Task: estimate the r2SCAN+rVV10 result for the (010) surface of WMoSe2S2 [Pm].
Answer: surface energy σ 1.66 J m-2

Q: What does r2SCAN+rVV10 give for tetragonal ThRhPd2 [P4/mmm, #123] (treated as non-magnetic)?
A: The atomic volume is 17.8 Å³/atom.

Q: What does r2SCANh give for cubic Pb4La4Ti7O24 [P-43m, #215]?
A: The calculated band gap Eg is 3.11 eV.

Q: What does G₀W₀@r2SCAN, before the exciton give for monoclinic HfTiNb4O8N4 [P2_1, #4]?
A: The calculated G0W0 band gap without excitonic effects is 2.84 eV.

Q: What does r2SCAN, for the best-conducting or the mean polarisation give for tetragonal NaSrS [P4/nmm, #129]?
A: The threshold energy for interband transitions to give ε″ = 1 (most conductive or averaged polarisation) is 1.49 eV and the lowest plasmon energy (best-conducting or mean polarization) is 1.49 eV.

Q: What does r2SCAN+rVV10 give for the (010) surface of LiMg2SbP [P21] (remark: perhaps lowered by a distortion)?
A: The surface energy σ is 0.65 J m-2.

Task: estimate the r²SCAN result for the orthorhombic Hf3CoRh2Bi3 (100) surface [Imm2, #44] (treated as non-magnetic).
Answer: surface energy σ 1.50 J m-2

Task: estimate the Boltzmann equation in r2SCAN result for monoclinic RaTaNbSe4 [Pm, #6].
Answer: off-diagonal fraction κOD/κL at 300 K (BTE, r2SCAN) 9.00 % and mean relative phonon linewidth at 300 K (BTE, r2SCAN) 1.70 %

Q: What does r²SCAN give for the tetragonal Os2TiAl (111) surface [P4/mmm, #123]?
A: The surface energy σ is 2.79 J m-2.

Q: What does r2SCAN+rVV10 give for cubic PdBi2 [Fm-3m, #225]?
A: The modulus of rigidity (G) is 23 GPa and the Young's modulus is 62 GPa.

Q: What does r2SCAN+rVV10 give for chalcopyrite GaSb0.5As0.5?
A: The calculated band gap Eg is 0.70 eV.
In the lab, GaSb0.5As0.5 (alloy, F-43m) shows a band gap of 0.81 eV.

Q: What does r²SCAN give for orthorhombic BiInS3 [Pnma, #62]?
A: The ρ is 5.69 g/cm³, the energy relative to the most stable decomposition products is -7 meV atom⁻¹ and the cohesion energy is 3.31 eV per atom.

Q: What does PBEsol give for hexagonal Mg2CuAl3 [P6_3/mmc, #194]?
A: The net magnetization is 0.00 μB per atom.

Task: estimate the Boltzmann transport at a constant relaxation time (r2SCAN's bands fitted to HSE06's, with spin-orbit coupling) result for rhombohedral ScInSe2 [R-3m, #166] (temperature: 600, bands: hse06, doping: 21).
Answer: (S²σ)_max for hole doping (CRTA, τ = 10 fs, T = 600 K) 6.8 μW/(cm K²), p-type PF_max (best axis, 600 K, τ = 10 fs) 12.9 μW/(cm K²) and p-type PF_best/PF_worst at 600 K and the optimal doping for the best axis 3.4

Q: What does r2SCAN+U give for triclinic Ca8Cr3IrV4O24 [P-1, #2]?
A: The ρ is 4.86 g/cm³.

Q: What does r²SCAN give for orthorhombic Si2ON2 [Pbcn, #60]?
A: The ρ is 2.80 g/cm³, the energy relative to the most stable decomposition products is -23 meV atom⁻¹ and the cohesion energy is 6.18 eV per atom.
In the lab, Si2ON2 (sinoite, Cmc21) shows a density of 2.84 g/cm³.

Q: What does r2SCANh give for triclinic Sc4Sb4SeS11 [P1, #1]?
A: The calculated Eg (direct) is 2.38 eV, the calculated SOC-corrected band gap is 2.07 eV, the ρ is 3.98 g/cm³ and the energy relative to the most stable decomposition products is 56 meV atom⁻¹.

Task: estimate the r2SCAN, with independent particles result for Ba2PbInTi2Nb2O12 [P-4m2].
Answer: film extinction coefficient at 248 nm 1.67 and n (film, λ = 248 nm) 2.72

Q: What does r²SCAN give for Nb5C4N [P3m1]?
A: The net magnetization is 0.00 μB per atom.

Task: estimate the r2SCAN+U result for monoclinic Ni2Ge3O8 [C2/m, #12].
Answer: r2SCAN+U BTE phonon MFP at 50% thermal conductivity accumulation at 300 K 102.5 nm and four-phonon contribution to the total scattering rate of heat-carrying phonons at 300 K (BTE, r2SCAN+U) 2.9 %

Q: What does r²SCAN give for CsW3Br3Cl4 [R3]?
A: The ΔHf is -1.05 eV per atom.

Q: What does r2SCAN+rVV10 give for the triclinic NF3 (101) surface [P-1, #2]?
A: The surface energy σ is 0.09 J m-2.

Q: What does r²SCAN give for orthorhombic NiPdSi2 [Pmc2_1, #26]?
A: The middle principal plasma frequency normalised by the highest is 0.86, the total solar absorptance of a smooth, flat surface is 45 %, the visible light transmission (VLT) at 200 nm film thickness is 0.00 %, the plasmonic figure of merit −ε′/ε″ at 555 nm is 0.00, the reflectance (555 nm) is 49 % and the reflectance contrast between polarisations at 555 nm is 8 points.

Task: estimate the r2SCAN+rVV10 result for the (10-13) surface of Mo5Ru [P-3m1].
Answer: work function φ 4.60 eV

Task: estimate the Boltzmann equation in PET-MAD, on a structure that the potential relaxed and DFT didn't result for CsHfON [Pbca] (temperature: 300).
Answer: κC/(κP + κC) at 300 K (phonon BTE, ML potential) 57.67 %, MLIP-BTE ratio of four-phonon to total scattering for heat-conducting modes at T = 300 K 27.3 %, mean free path above which phonons carry half of the heat at 300 K (Boltzmann transport, machine-learned potential) 1.4 nm, lattice thermal conductivity κa at 300 K (Boltzmann transport, ML potential) 1.10 W/m-K, b-axis lattice thermal conductivity at 300 K (machine-learned interatomic potential, phonon BTE) 0.80 W/m-K and c-axis lattice thermal conductivity at 300 K from the Boltzmann transport equation with a machine-learned potential 0.94 W/m-K

Q: What does r²SCAN give for Mg4Se3S [P-43m]?
A: The compression modulus is 52 GPa.

Task: estimate the a learned potential, harmonic, on a structure that the potential relaxed and DFT didn't result for orthorhombic Na3C6S [Pmmm, #47].
Answer: frequency of the softest zone-centre optic mode with a machine-learning interatomic potential (negative when imaginary) -18 cm^-1, ω_max(Γ) (MLIP, no LO-TO splitting) 1490 cm^-1, phonon ω_min over cell-doubling q (ML potential, < 0 if imaginary) -47 cm^-1, most negative phonon frequency (MLIP, 0 if no imaginary modes) -47 cm^-1 and MLIP maximum phonon frequency 1501 cm^-1

Q: What does r2SCANh give for trigonal NdTiTaO6 [P312, #149]?
A: The ε(0) is 29.7.
In the lab, NdTiTaO6 (phase not stated) shows a static permittivity of 43.1 (ceramic, microwave frequency).

Q: What does an optimally tuned hybrid with spin-orbit coupling give for ZnSi7P2 [I-4m2]?
A: The calculated band gap Eg is 0.86 eV.

Task: estimate the r²SCAN result for MgMnV(BO3)2 [Pnn2].
Answer: compression modulus 140 GPa

Q: What does r2SCAN+rVV10 give for the orthorhombic Al3SbTe3 (011) surface [Amm2, #38] (remark: may be polar)?
A: The surface energy σ is 0.51 J m-2.

Task: estimate the r²SCAN result for the tetragonal PbU2O2 (112) surface [I4/mmm, #139].
Answer: work function φ 3.05 eV